{"compound": "SrTiNiAs2", "space_group": "F222, orthorhombic", "method": "PBEsol+DMFT", "computed band gap E_g [eV]": 0.00}
{"compound": "Pb4CdSe2Te3", "space_group": "R3m, rhombohedral", "system": "lattice fixed to that of Hg4CdSe2Te3", "method": "SG4", "computed band gap E_g [eV]": 0.26}
{"compound": "Au5PS4Cl2", "space_group": "Cm, monoclinic", "method": "LDA", "computed band gap E_g [eV]": 1.18}
{"compound": "ordered Ga0.375Al0.625N", "space_group": "P1, triclinic", "system": "P1-ordered, unlike-pair fraction 58%", "method": "PBE0@PBE", "computed band gap E_g [eV]": 5.33}
{"compound": "Cd2Sn2STe3", "space_group": "P4/mmm, tetragonal", "method": "LDA", "computed band gap E_g [eV]": 0.00}
{"compound": "VFeIrNi", "space_group": "Pmmm", "system": "+1% biaxial strain in the (001) plane", "method": "LDA", "remark": "doubtful", "computed band gap E_g [eV]": 0.00}
{"compound": "Ca2Ag2GaSn3", "space_group": "Cm, monoclinic", "system": "under an applied pressure of 0.5 GPa", "method": "HSE12s", "computed band gap E_g [eV]": 0.00}
{"compound": "ordered Zr0.5Ti0.5Te2", "space_group": "P2/m, monoclinic", "system": "-2% axial strain in the [001] direction", "method": "LDA", "computed band gap E_g [eV]": 0.00}